We ran r2SCAN+D3(BJ) on monoclinic ordered BiSbS₁.₅Te₁.₅ (P2/m) (remark: doubtful: the gap is so narrow that the bands may be inverted) and found that its direction-averaged hole mass m_h (harmonic mean) is 0.175 m_e.
When RbCaF3 (P4/mbm) is calculated with DFT-LDA (remark: doubtful), the direction-averaged hole mass m_h (harmonic mean) is 4.654 m_e.
When orthorhombic ordered InSe₀.₅S₀.₅ (Pmn2₁) is calculated with DFT-LDA, the direction-averaged hole mass m_h (harmonic mean) is 0.193 m_e.
We ran rVV10 on orthorhombic ordered Ge₀.₅Sn₀.₅Se₀.₇₅Te₀.₂₅ (Amm2) and found that its direction-averaged hole mass m_h (harmonic mean) is 0.138 m_e.
We ran r²SCAN on monoclinic In₂ZrCl₆ (C2/m) (remark: doubtful) and found that its direction-averaged hole mass m_h (harmonic mean) is 0.969 m_e.
When monoclinic SrIn₂I₄ (C2/m) is calculated with r2SCAN+D4, the direction-averaged hole mass m_h (harmonic mean) is 1.075 m_e.
When monoclinic Ba₄CaMg₃Ge₄ (Pm) is calculated with r²SCAN (remark: doubtful), the direction-averaged hole mass m_h (harmonic mean) is 0.483 m_e.
When tetragonal Sc₂VAsO₈ (I4̄m2) is calculated with mBEEF, the direction-averaged hole mass m_h (harmonic mean) is 4.096 m_e.
When monoclinic ordered SrScAgTe₀.₅Se₂.₅ (Cm) is calculated with r²SCAN, the direction-averaged hole mass m_h (harmonic mean) is 0.778 m_e, the median energy of optical transitions is 4.630 eV and the alloy formation enthalpy from the Cmcm parent compounds SrScAgTe₃ and SrScAgSe₃ is -0.197 meV per atom.
When a sheet of Hf2Pt3S7Se3 (Cm) (2 layers) is calculated with rVV10, the direction-averaged hole mass m_h (harmonic mean) is 0.249 m_e.
When orthorhombic ScLuS₃ (Pnma) is calculated with GGA-PBEsol, the direction-averaged hole mass m_h (harmonic mean) is 0.503 m_e.
When orthorhombic Ca₃MgS₃O (Amm2) is calculated with mBJ, the direction-averaged hole mass m_h (harmonic mean) is 0.879 m_e.
When BaSn2O3 (Cmcm) is calculated with vdW-DF2, the direction-averaged hole mass m_h (harmonic mean) is 0.462 m_e.
When monoclinic ordered In₀.₂₅Al₀.₇₅P₀.₅Sb₀.₂₅As₀.₂₅ (Cm) is calculated with GGA-PBEsol, the direction-averaged hole mass m_h (harmonic mean) is 0.224 m_e, the isotropic shear modulus μ (Hill approximation) is 35.50 GPa, the polycrystalline Young's modulus (Hill) is 90.75 GPa, the Γ-point frequency of the computational cell's topmost phonon branch is 417.1 cm-1, the alloy formation enthalpy from the Cm parent compounds InAl₃P₂As₂ and InAl₃P₂Sb₂ is -1.174 meV per atom and the Voigt-Reuss-Hill Poisson ratio ν_VRH is 0.278.
When alpha-BaHfP₂O₈ is calculated with r²SCAN (remark: doubtful), the direction-averaged hole mass m_h (harmonic mean) is 2.831 m_e.
We ran r²SCAN on cubic Li₃TaO₄ (I4̄3m) and found that its direction-averaged hole mass m_h (harmonic mean) is 2.178 m_e.